{"compound": "Sn_4/CH3–Si(111) (one CH3 on each top-layer Si atom)", "system": "lowest-energy structure found, unreacted with the surface", "method": "GGA-PBEsol", "remark": "the same calculation in r2SCAN+rVV10 missed its lab check; the program warned about an electronic state", "per-atom atomization energy of the supported cluster, to free atoms and the bare surface [eV]": 2.55}
{"compound": "Pt_n (n = 5) on bare rutile-phase TiO2(110)", "system": "lowest-energy structure found, unreacted with the surface", "method": "GGA-PBEsol", "remark": "the same calculation in r2SCAN+rVV10 missed its lab check; the program warned about an electronic state; depends on the slab's thickness", "per-atom atomization energy of the supported cluster, to free atoms and the bare surface [eV]": 4.52}
{"compound": "3-atom Sn cluster on clean TiSi2(001) in the C54 structure", "system": "lowest-energy structure found, unreacted with the surface", "method": "GGA-PBEsol", "remark": "the same calculation in r2SCAN+rVV10 missed its lab check; rests on an intact structure that is metastable against reacting with the surface; the program warned about an electronic state; the thin slab distorts; the surface is metastable, as it has a lower form", "per-atom atomization energy of the supported cluster, to free atoms and the bare surface [eV]": 4.11}
{"compound": "cluster of 3 Sn atoms on pristine, unpassivated wurtzite ZnO(10-10)", "system": "lowest-energy structure found, unreacted with the surface", "method": "GGA-PBEsol", "remark": "the same calculation in r2SCAN+rVV10 missed its lab check; the program warned about an electronic state", "per-atom atomization energy of the supported cluster, to free atoms and the bare surface [eV]": 3.31}
{"compound": "a 2-atom Sn cluster on monolayer MoTe2", "system": "lowest form found, unreacted with the surface", "method": "rev-vdW-DF2", "remark": "the same calculation in r2SCAN+rVV10 missed its lab check; the program warned about an electronic state", "per-atom atomization energy of the supported cluster, to free atoms and the bare surface [eV]": 2.04}
{"compound": "Nb6 cluster on defective freestanding 1L-MoS2, with 1 of every 16 top-face S atoms missing", "system": "lowest-energy structure found, unreacted with the surface", "method": "rev-vdW-DF2", "remark": "the same calculation in r2SCAN+rVV10 missed its lab check; rests on an intact structure that is metastable against reacting with the surface; the program warned about an electronic state", "per-atom atomization energy of the supported cluster, to free atoms and the bare surface [eV]": 5.62}
{"compound": "3-atom Nb cluster on α-cristobalite SiO2(101) at 4.9 F nm⁻²", "system": "lowest-energy structure found, unreacted with the surface", "method": "GGA-PBEsol", "remark": "the same calculation in r2SCAN+rVV10 missed its lab check; a much lower form may have been missed; rests on an intact structure that is metastable against reacting with the surface; the program warned about an electronic state; the flat form isn't level", "per-atom atomization energy of the supported cluster, to free atoms and the bare surface [eV]": 4.04}
{"compound": "6-atom Ru cluster on the hydroxylated m-HfO2 (-111) surface, with terminal and bridging OH coverages of 2.3 and 2.3 nm⁻²", "system": "lowest-energy structure found, unreacted with the surface", "method": "HSE06+D3(BJ)//r2SCAN+rVV10", "remark": "the same calculation in r2SCAN+rVV10 missed its lab check; rests on an intact structure that is metastable against reacting with the surface", "per-atom atomization energy of the supported cluster, to free atoms and the bare surface [eV]": 3.56}